Computed values

| Compound | System | Functional | Remark | Lower bound on the transition state's imaginary frequency [cm-1] |
|---|---|---|---|---|
| (101)-oriented α-cristobalite SiO$_2$ with 4.9 single surface silanol groups per square nanometer | etch step (*O)3HfF + HCl(g) → (*O)2HfClF···*OH (HCl adding across the Hf-O back bond; Hf in place of the reacting Si atom), 1.63 nm² cell | r²SCAN+rVV10 | so low a frequency is only rough | 179 |
| otherwise H-covered Si(001)-2×1 | reaction GeH3C4H9(g) → GeH2C4H9* + H* (dissociative adsorption) at the two atoms of one dimer (bare Si and bare Si), 2.36 nm² cell | r²SCAN+rVV10 | so low a frequency is only rough | 72 |
| H-terminated Si$_{0.5}$Ge$_{0.5}$(100)-(2×1) surface with one H per dimer atom | etch step (*Ge)2(*SiH)GeH + HF(g) + H2O(g) → (*Ge)2(*SiH)GeF + H2(g) + H2O(g) (HF replacing H, with H2O as the proton's relay), 1.22 nm² cell | r²SCAN+rVV10 | one random arrangement of the alloy | 576 |